formula; symmetry; functional; result
monoclinic TiCa₃OS₄; C2/m, no. 12; r²SCAN; "density 2.84 g/cm³; energy above competing phases 73 meV/atom; cohesive energy 5.22 eV/atom; states at Fermi level 0.09 per eV per atom"
La2SnO5; P-3m1; r²SCAN+rVV10; "density 6.55 g/cm³; energy above competing phases 130 meV/atom; cohesive energy 6.29 eV/atom"
tetragonal lead bismuth magnesium oxide (PbBi₂MgO₈); P-42₁m, no. 113; r²SCAN; "density 8.23 g/cm³; energy above competing phases 29 meV/atom; cohesive energy 3.92 eV/atom"
orthorhombic copper gold vanadium oxide (CuAuVO₅); Cmme, no. 67; r²SCAN+U; density 5.80 g/cm³
NbSeO4F; Pmm2; r²SCAN+rVV10; "density 4.14 g/cm³; energy above competing phases 131 meV/atom; cohesive energy 5.08 eV/atom"
AuV3O6; C2/m; r²SCAN+U; "density 6.83 g/cm³; energy above competing phases 42 meV/atom; states at Fermi level 0.08 per eV per atom"
orthorhombic TiNi₂SiO₆; Pna2₁, no. 33; r²SCAN+U; "density 4.72 g/cm³; energy above competing phases 10 meV/atom"
CuHfSnO5; Cc; r²SCAN+rVV10; "density 7.77 g/cm³; cohesive energy 5.80 eV/atom"
SnSb2Se3S; P21/m; r²SCAN+rVV10; "density 5.47 g/cm³; energy above competing phases 21 meV/atom; cohesive energy 3.23 eV/atom"
orthorhombic HfBa₂OS₃; Cmcm, no. 63; r²SCAN; "density 5.53 g/cm³; energy above competing phases 29 meV/atom; cohesive energy 5.77 eV/atom"
tetragonal Ti₃W₅Ir₂ intermetallic; P4/mmm, no. 123; r²SCAN; "density 15.53 g/cm³; energy above competing phases 22 meV/atom; cohesive energy 7.24 eV/atom; states at Fermi level 0.54 per eV per atom"
monoclinic Mo₂O₅ (dimolybdenum pentoxide); C2/c, no. 15; r²SCAN+U; density 4.27 g/cm³